Calculated properties

When CdGaLiMgO4 [Pc, monoclinic] is calculated with HSE06, the calculated Eg is 3.83 eV.
When SeSr2Te [R-3m, rhombohedral] is calculated with HSE06, the calculated minimum direct band gap is 3.25 eV.